Computed values

* GdVO4 [I41/amd]: HSE06, on the structure from r2SCAN ion-clamped dielectric constant from the HSE06 hybrid functional 3.83